Simulation summary

hexagonal Mg7Li [P-6m2], -1.5% (0001) biaxial strain, out-of-plane dimension fixed by PBEsol → mean nearest-neighbour distance 3.094 Å, shortest Li–neighbor distance in the first coordination shell 3.090 Å, longest center-to-vertex distance in the Li coordination polyhedron 3.119 Å